Calculated properties

## amorphous InZnO_x (In/Zn = 1/2), O atom (bonded to 1 In and 3 Zn; 2.85 Å from the defect) at an O vacancy holding one H (charge -1; as H on metal; the missing O was bonded to 1 In and 3 Zn; nearest metals Zn at 1.9 Å, Zn at 2.1 Å, In at 2.3 Å, Zn at 2.4 Å and Zn at 2.8 Å)
r2SCAN meta-GGA results
remark: not checked against measurements; a learned potential made the glass; it may ionize in a larger cell; metals trap two of the electrons, and in HSE06 such forms are almost never as stable as charge +1; without the cell's charged background, about 0.2 eV higher per unit of positive charge; with the core hole its sign may differ
O 1s XPS binding energy shift (initial-state approximation) referenced to the mean of all O sites in the defect-free film: -0.09 eV
O 1s BE shift (initial state only, same atom, defective minus pristine): -0.09 eV

## amorphous In-Zn oxide (In:Zn = 1:1), O atom (bonded to 2 In and 2 Zn; 3.68 Å from the defect) at an O vacancy holding two H (charge 0; as two H on metals; the missing O was bonded to 3 In; nearest metals In at 1.9 Å, In at 2.3 Å, In at 2.4 Å, Zn at 3.2 Å and Zn at 3.3 Å)
r2SCAN meta-GGA results
remark: not checked against measurements; a learned potential made the glass; includes a lasting rearrangement of the glass; with the core hole its sign may differ
O 1s XPS binding energy shift (initial-state approximation) referenced to the mean of all O sites in the defect-free film: 0.16 eV
O 1s BE shift (initial state only, same atom, defective minus pristine): -0.03 eV

## amorphous In-Zn oxide (In:Zn = 2:1), O atom (bonded to 1 In and 3 Zn; 3.65 Å from the defect) at two interstitial H from a split H2 (charge 0; as one H on metal and a hydroxyl; the metals nearest to either H are Zn at 1.8 Å, In at 2.0 Å, Zn at 2.5 Å, In at 2.6 Å and In at 2.6 Å)
r2SCAN meta-GGA results
remark: not checked against measurements; a learned potential made the glass; with the core hole its sign may differ
O 1s XPS binding energy shift (initial-state approximation) referenced to the mean of all O sites in the defect-free film: 0.29 eV
O 1s BE shift (initial state only, same atom, defective minus pristine): 0.13 eV

## amorphous InGaZnO_x (In/Ga/Zn molar ratio 1/3/2), O atom (bonded to 1 In, 1 Ga and 1 Zn; 2.81 Å from the defect) at interstitial H (charge +1; as a hydroxyl; nearest metals Zn at 2.2 Å, Zn at 2.4 Å, In at 2.6 Å, Zn at 2.6 Å and Ga at 2.9 Å)
r2SCAN meta-GGA results
remark: not checked against measurements; a learned potential made the glass; without the cell's charged background, about 0.2 eV higher per unit of positive charge; with the core hole its sign may differ
O 1s XPS binding energy shift (initial-state approximation) referenced to the mean of all O sites in the defect-free film: 0.02 eV
O 1s BE shift (initial state only, same atom, defective minus pristine): 0.07 eV

## amorphous InGaO_x (In/Ga = 1/5), O atom (bonded to 3 Ga; 2.64 Å from the defect) at interstitial H (charge +1; as a hydroxyl; nearest metals Ga at 2.5 Å, Ga at 2.6 Å, In at 2.7 Å, Ga at 3.2 Å and Ga at 3.4 Å)
r2SCAN meta-GGA results
remark: not checked against measurements; a learned potential made the glass; includes a lasting rearrangement of the glass; without the cell's charged background, about 0.2 eV higher per unit of positive charge; with the core hole its sign may differ
O 1s XPS binding energy shift (initial-state approximation) referenced to the mean of all O sites in the defect-free film: 0.03 eV
O 1s BE shift (initial state only, same atom, defective minus pristine): -0.15 eV

## amorphous In-Ga-Zn oxide (In:Ga:Zn = 3:2:1), O atom (bonded to 3 In; to 4 In without the defect; 3.53 Å from the defect) at interstitial H (charge -1; as a hydroxyl; nearest metals In at 2.6 Å, Ga at 2.6 Å, In at 2.6 Å, In at 2.6 Å and Ga at 2.9 Å)
r2SCAN meta-GGA results
remark: not checked against measurements; a learned potential made the glass; it may ionize in a larger cell; metals trap two of the electrons, and in HSE06 such forms are almost never as stable as charge +1; without the cell's charged background, about 0.2 eV higher per unit of positive charge; with the core hole its sign may differ
O 1s XPS binding energy shift (initial-state approximation) referenced to the mean of all O sites in the defect-free film: -0.35 eV
O 1s BE shift (initial state only, same atom, defective minus pristine): -0.61 eV

## amorphous Ga-Zn oxide (Ga:Zn = 5:1), O atom (bonded to 2 Ga and 1 Zn; 3.28 Å from the defect) at an O vacancy (charge 0; the missing O was bonded to 3 Ga; nearest metals Ga at 1.4 Å, Ga at 1.6 Å, Ga at 2.6 Å, Ga at 3.3 Å and Ga at 3.3 Å)
r2SCAN meta-GGA results
remark: not checked against measurements; a learned potential made the glass; includes a lasting rearrangement of the glass; with the core hole its sign may differ
O 1s XPS binding energy shift (initial-state approximation) referenced to the mean of all O sites in the defect-free film: 0.30 eV
O 1s BE shift (initial state only, same atom, defective minus pristine): -0.28 eV

## amorphous InGaO_x (In/Ga = 1/2), O atom (bonded to 1 In and 2 Ga; 3.11 Å from the defect) at an O vacancy holding two H (charge +2; as one H on metal and a hydroxyl; the missing O was bonded to 2 Ga; nearest metals Ga at 1.8 Å, Ga at 2.0 Å, Ga at 2.7 Å, In at 3.3 Å and In at 3.5 Å)
r2SCAN meta-GGA results
remark: not checked against measurements; a learned potential made the glass; without the cell's charged background, about 0.2 eV higher per unit of positive charge; with the core hole its sign may differ
O 1s XPS binding energy shift (initial-state approximation) referenced to the mean of all O sites in the defect-free film: 0.57 eV
O 1s BE shift (initial state only, same atom, defective minus pristine): 0.36 eV

## amorphous InGaZnO_x (In/Ga/Zn molar ratio 10/1/1), O atom (bonded to 3 In; 3.41 Å from the defect) at an O vacancy with one H 2.1 Å away (charge -1; as H on metal; the missing O was bonded to 3 In and 1 Zn; the metals nearest to the vacant site are In at 1.6 Å, In at 1.8 Å, Zn at 2.4 Å, In at 2.8 Å and In at 3.5 Å)
r2SCAN meta-GGA results
remark: not checked against measurements; a learned potential made the glass; it may ionize in a larger cell; metals trap two of the electrons, and in HSE06 such forms are almost never as stable as charge +1; without the cell's charged background, about 0.2 eV higher per unit of positive charge; with the core hole its sign may differ
O 1s XPS binding energy shift (initial-state approximation) referenced to the mean of all O sites in the defect-free film: -0.72 eV
O 1s BE shift (initial state only, same atom, defective minus pristine): 0.09 eV

## amorphous InGaZnO_x (In/Ga/Zn molar ratio 2/1/2), O atom (bonded to 1 In and 2 Zn; 3.40 Å from the defect) at an O vacancy (charge +2; the missing O was bonded to 2 In and 1 Ga; nearest metals Ga at 2.0 Å, In at 2.2 Å, In at 2.5 Å, Ga at 3.3 Å and Zn at 3.6 Å)
r2SCAN meta-GGA results
remark: not checked against measurements; a learned potential made the glass; includes a lasting rearrangement of the glass; without the cell's charged background, about 0.2 eV higher per unit of positive charge; with the core hole its sign may differ
O 1s XPS binding energy shift (initial-state approximation) referenced to the mean of all O sites in the defect-free film: -0.73 eV
O 1s BE shift (initial state only, same atom, defective minus pristine): 0.04 eV

## amorphous In-Ga-Zn oxide (In:Ga:Zn = 1:3:6), O atom (bonded to 2 Ga and 1 Zn; 3.94 Å from the defect) at interstitial H (charge +1; as a hydroxyl; nearest metals Ga at 2.4 Å, Ga at 2.5 Å, Zn at 2.6 Å, Zn at 2.7 Å and Ga at 2.9 Å)
r2SCAN meta-GGA results
remark: not checked against measurements; a learned potential made the glass; without the cell's charged background, about 0.2 eV higher per unit of positive charge; with the core hole its sign may differ
O 1s XPS binding energy shift (initial-state approximation) referenced to the mean of all O sites in the defect-free film: 0.24 eV
O 1s BE shift (initial state only, same atom, defective minus pristine): 0.39 eV

## amorphous InGaO_x (In/Ga = 2/1), O atom (bonded to 3 In and 1 Ga; 2.48 Å from the defect) at interstitial H (charge +1; as a hydroxyl; nearest metals In at 2.6 Å, In at 2.6 Å, In at 2.8 Å, Ga at 2.8 Å and Ga at 3.0 Å)
r2SCAN meta-GGA results
remark: not checked against measurements; a learned potential made the glass; without the cell's charged background, about 0.2 eV higher per unit of positive charge; with the core hole its sign may differ
O 1s XPS binding energy shift (initial-state approximation) referenced to the mean of all O sites in the defect-free film: 0.17 eV
O 1s BE shift (initial state only, same atom, defective minus pristine): 0.10 eV

## Ga$_{2}$O$_{3}$ in the amorphous phase, O atom (bonded to 3 Ga; 2.91 Å from the defect) at an O vacancy holding one H (charge +1; as H on metal; the missing O was bonded to 3 Ga; nearest metals Ga at 2.0 Å, Ga at 2.0 Å, Ga at 2.2 Å, Ga at 3.1 Å and Ga at 3.3 Å)
r2SCAN meta-GGA results
remark: not checked against measurements; a learned potential made the glass; without the cell's charged background, about 0.2 eV higher per unit of positive charge; with the core hole its sign may differ
O 1s XPS binding energy shift (initial-state approximation) referenced to the mean of all O sites in the defect-free film: 0.68 eV
O 1s BE shift (initial state only, same atom, defective minus pristine): 0.03 eV

## amorphous InGaZnO_x (In/Ga/Zn molar ratio 2/3/1), O atom (bonded to 1 In, 1 Ga and 2 Zn; 2.95 Å from the defect) at interstitial H (charge +1; as a hydroxyl; nearest metals Ga at 2.5 Å, Zn at 2.6 Å, Zn at 2.8 Å, In at 2.9 Å and In at 2.9 Å)
r2SCAN meta-GGA results
remark: not checked against measurements; a learned potential made the glass; without the cell's charged background, about 0.2 eV higher per unit of positive charge; with the core hole its sign may differ
O 1s XPS binding energy shift (initial-state approximation) referenced to the mean of all O sites in the defect-free film: 0.17 eV
O 1s BE shift (initial state only, same atom, defective minus pristine): 0.07 eV

## amorphous InGaZnO_x (In/Ga/Zn molar ratio 1/1/4), O atom (bonded to 1 In, 2 Ga and 1 Zn; 2.83 Å from the defect) at an O vacancy holding one H (charge -1; as H on metal; the missing O was bonded to 1 In and 2 Zn; nearest metals Zn at 1.6 Å, Zn at 1.8 Å, In at 1.8 Å, In at 2.8 Å and Zn at 2.8 Å)
r2SCAN meta-GGA results
remark: not checked against measurements; a learned potential made the glass; metals trap two of the electrons, and in HSE06 such forms are almost never as stable as charge +1; without the cell's charged background, about 0.2 eV higher per unit of positive charge; with the core hole its sign may differ
O 1s XPS binding energy shift (initial-state approximation) referenced to the mean of all O sites in the defect-free film: 0.32 eV
O 1s BE shift (initial state only, same atom, defective minus pristine): 0.06 eV

## amorphous GaZnO_x (Ga/Zn = 1/2), O atom (bonded to 1 Ga and 2 Zn; 2.74 Å from the defect) at an O vacancy (charge +2; the missing O was bonded to 1 Ga and 2 Zn; nearest metals Zn at 2.4 Å, Ga at 2.4 Å, Zn at 3.0 Å, Zn at 3.2 Å and Zn at 3.5 Å)
r2SCAN meta-GGA results
remark: not checked against measurements; a learned potential made the glass; without the cell's charged background, about 0.2 eV higher per unit of positive charge; with the core hole its sign may differ
O 1s XPS binding energy shift (initial-state approximation) referenced to the mean of all O sites in the defect-free film: 0.12 eV
O 1s BE shift (initial state only, same atom, defective minus pristine): 0.61 eV

## amorphous GaZnO_x (Ga/Zn = 1/1), O atom (bonded to 1 Ga and 3 Zn; 3.89 Å from the defect) at interstitial H (charge +1; as a hydroxyl; nearest metals Zn at 2.2 Å, Ga at 2.3 Å, Zn at 2.4 Å, Zn at 2.6 Å and Ga at 2.6 Å)
r2SCAN meta-GGA results
remark: not checked against measurements; a learned potential made the glass; without the cell's charged background, about 0.2 eV higher per unit of positive charge; with the core hole its sign may differ
O 1s XPS binding energy shift (initial-state approximation) referenced to the mean of all O sites in the defect-free film: 0.97 eV
O 1s BE shift (initial state only, same atom, defective minus pristine): 0.05 eV

## amorphous In-Ga-Zn oxide (In:Ga:Zn = 1:2:1), O atom (bonded to 2 In and 2 Zn; 3.04 Å from the defect) at an O vacancy with one H 3.5 Å away (charge -1; as H on metal; the missing O was bonded to 1 In and 2 Ga; the metals nearest to the vacant site are In at 1.5 Å, Ga at 1.7 Å, In at 2.6 Å, Ga at 2.9 Å and Ga at 3.2 Å)
r2SCAN meta-GGA results
remark: not checked against measurements; a learned potential made the glass; metals trap two of the electrons, and in HSE06 such forms are almost never as stable as charge +1; without the cell's charged background, about 0.2 eV higher per unit of positive charge; with the core hole its sign may differ
O 1s XPS binding energy shift (initial-state approximation) referenced to the mean of all O sites in the defect-free film: -0.46 eV
O 1s BE shift (initial state only, same atom, defective minus pristine): -0.02 eV

## InGaZnO$_{4}$ in the amorphous phase, O atom (bonded to 1 In, 1 Ga and 2 Zn; to 1 In, 1 Ga and 1 Zn without the defect; 3.97 Å from the defect) at an O vacancy holding two H (charge 0; as one H on metal and a hydroxyl; the missing O was bonded to 3 In; nearest metals In at 2.0 Å, In at 2.2 Å, In at 2.3 Å, Zn at 3.0 Å and In at 3.2 Å)
r2SCAN meta-GGA results
remark: not checked against measurements; a learned potential made the glass; includes a lasting rearrangement of the glass; with the core hole its sign may differ
O 1s XPS binding energy shift (initial-state approximation) referenced to the mean of all O sites in the defect-free film: -0.25 eV
O 1s BE shift (initial state only, same atom, defective minus pristine): -0.06 eV

## amorphous InZnO_x (In/Zn = 5/1), O atom (bonded to 3 In; 2.82 Å from the defect) at an O vacancy (charge +2; the missing O was bonded to 4 In; nearest metals In at 2.4 Å, In at 2.4 Å, In at 2.5 Å, In at 2.6 Å and Zn at 3.7 Å)
r2SCAN meta-GGA results
remark: not checked against measurements; a learned potential made the glass; without the cell's charged background, about 0.2 eV higher per unit of positive charge; with the core hole its sign may differ
O 1s XPS binding energy shift (initial-state approximation) referenced to the mean of all O sites in the defect-free film: 0.17 eV
O 1s BE shift (initial state only, same atom, defective minus pristine): 0.26 eV

## amorphous In-Ga-Zn oxide (In:Ga:Zn = 1:4:1), O atom (neighbours Ga at 1.91 Å (which has 5 O), In at 2.06 Å (5 O), In at 2.15 Å (5 O); 3.54 Å from the defect) at an O vacancy (charge 0; the missing O was bonded to 1 In, 2 Ga and 1 Zn; nearest metals Ga at 1.5 Å, Zn at 1.8 Å, In at 2.3 Å, Ga at 2.8 Å and Zn at 3.1 Å)
r2SCAN meta-GGA results
remark: not checked against measurements; a learned potential made the glass; with the core hole its sign may differ
O 1s XPS binding energy shift (initial-state approximation) referenced to the mean of all O sites in the defect-free film: -1.03 eV
O 1s BE shift (initial state only, same atom, defective minus pristine): -0.54 eV

## amorphous InZnO_x (In/Zn = 1/5), O atom (bonded to 1 In and 3 Zn; 3.66 Å from the defect) at interstitial H (charge -1; as a hydroxyl; nearest metals Zn at 2.3 Å, Zn at 2.5 Å, Zn at 2.5 Å, Zn at 2.5 Å and In at 2.8 Å)
r2SCAN meta-GGA results
remark: not checked against measurements; a learned potential made the glass; it may ionize in a larger cell; metals trap two of the electrons, and in HSE06 such forms are almost never as stable as charge +1; includes a lasting rearrangement of the glass; without the cell's charged background, about 0.2 eV higher per unit of positive charge; with the core hole its sign may differ
O 1s XPS binding energy shift (initial-state approximation) referenced to the mean of all O sites in the defect-free film: -0.51 eV
O 1s BE shift (initial state only, same atom, defective minus pristine): -0.24 eV

## amorphous In-Ga oxide (In:Ga = 1:1), O atom (bonded to 3 In and 1 Ga; 3.91 Å from the defect) at an O vacancy holding two H (charge +2; as one H on metal and a hydroxyl; the missing O was bonded to 2 In and 2 Ga; nearest metals Ga at 2.0 Å, In at 2.3 Å, Ga at 2.3 Å, In at 3.0 Å and In at 3.3 Å)
r2SCAN meta-GGA results
remark: not checked against measurements; a learned potential made the glass; without the cell's charged background, about 0.2 eV higher per unit of positive charge; with the core hole its sign may differ
O 1s XPS binding energy shift (initial-state approximation) referenced to the mean of all O sites in the defect-free film: -0.25 eV
O 1s BE shift (initial state only, same atom, defective minus pristine): 0.10 eV

## amorphous In-Zn oxide (In:Zn = 1:3), O atom (bonded to 2 In and 2 Zn; 3.14 Å from the defect) at an O vacancy (charge 0; the missing O was bonded to 1 In and 3 Zn; nearest metals Zn at 1.8 Å, Zn at 1.9 Å, In at 2.2 Å, Zn at 2.8 Å and Zn at 3.4 Å)
r2SCAN meta-GGA results
remark: not checked against measurements; a learned potential made the glass; with the core hole its sign may differ
O 1s XPS binding energy shift (initial-state approximation) referenced to the mean of all O sites in the defect-free film: 0.64 eV
O 1s BE shift (initial state only, same atom, defective minus pristine): 0.11 eV

## amorphous GaZnO_x (Ga/Zn = 2/1), O atom (bonded to 2 Ga and 1 Zn; 3.68 Å from the defect) at interstitial H (charge -1; as a hydroxyl; nearest metals Zn at 2.4 Å, Ga at 2.4 Å, Ga at 2.4 Å, Zn at 2.5 Å and Ga at 2.6 Å)
r2SCAN meta-GGA results
remark: not checked against measurements; a learned potential made the glass; metals trap two of the electrons; includes a lasting rearrangement of the glass; without the cell's charged background, about 0.2 eV higher per unit of positive charge; with the core hole its sign may differ
O 1s XPS binding energy shift (initial-state approximation) referenced to the mean of all O sites in the defect-free film: 0.16 eV
O 1s BE shift (initial state only, same atom, defective minus pristine): 0.32 eV

## amorphous InGaZnO_x (In/Ga/Zn molar ratio 4/1/1), O atom (bonded to 3 In; 3.81 Å from the defect) at interstitial H (charge -1; as H on metal; nearest metals In at 1.8 Å, In at 2.1 Å, Zn at 3.0 Å, In at 3.1 Å and In at 3.4 Å)
r2SCAN meta-GGA results
remark: not checked against measurements; a learned potential made the glass; usually not the lowest form at this charge; without the cell's charged background, about 0.2 eV higher per unit of positive charge; with the core hole its sign may differ
O 1s XPS binding energy shift (initial-state approximation) referenced to the mean of all O sites in the defect-free film: -0.20 eV
O 1s BE shift (initial state only, same atom, defective minus pristine): -0.02 eV

## amorphous GaZnO_x (Ga/Zn = 1/5), O atom (bonded to 4 Zn; 2.92 Å from the defect) (the lower in shift of 2 such) at an O vacancy holding one H (charge +1; as H on metal; the missing O was bonded to 5 Zn; nearest metals Zn at 1.9 Å, Zn at 2.3 Å, Zn at 2.3 Å, Zn at 2.4 Å and Zn at 2.7 Å)
r2SCAN meta-GGA results
remark: not checked against measurements; a learned potential made the glass; without the cell's charged background, about 0.2 eV higher per unit of positive charge; with the core hole its sign may differ
O 1s XPS binding energy shift (initial-state approximation) referenced to the mean of all O sites in the defect-free film: 0.09 eV
O 1s BE shift (initial state only, same atom, defective minus pristine): 0.19 eV

## amorphous InGaZnO_x (In/Ga/Zn molar ratio 2/1/3), O atom (of a hydroxyl; neighbours Zn at 2.01 Å (which has 5 O), Zn at 2.01 Å (4 O), Zn at 2.02 Å (4 O); H at 0.971 Å; 0.97 Å from the defect) at interstitial H (charge +1; as a hydroxyl; nearest metals Zn at 2.2 Å, Zn at 2.4 Å, Zn at 2.4 Å, Zn at 2.5 Å and Zn at 3.2 Å)
r2SCAN meta-GGA results
remark: not checked against measurements; a learned potential made the glass; includes a lasting rearrangement of the glass; without the cell's charged background, about 0.2 eV higher per unit of positive charge; with the core hole its sign may differ
O 1s XPS binding energy shift (initial-state approximation) referenced to the mean of all O sites in the defect-free film: 0.67 eV
O 1s BE shift (initial state only, same atom, defective minus pristine): 1.19 eV

## amorphous In-Ga-Zn oxide (In:Ga:Zn = 1:1:2), O atom (bonded to 2 In and 2 Zn; 2.77 Å from the defect) at an O vacancy (charge +2; the missing O was bonded to 2 In, 1 Ga and 1 Zn; nearest metals In at 2.3 Å, Zn at 2.5 Å, Ga at 2.8 Å, In at 2.8 Å and Ga at 3.0 Å)
r2SCAN meta-GGA results
remark: not checked against measurements; a learned potential made the glass; without the cell's charged background, about 0.2 eV higher per unit of positive charge; with the core hole its sign may differ
O 1s XPS binding energy shift (initial-state approximation) referenced to the mean of all O sites in the defect-free film: 0.01 eV
O 1s BE shift (initial state only, same atom, defective minus pristine): 0.20 eV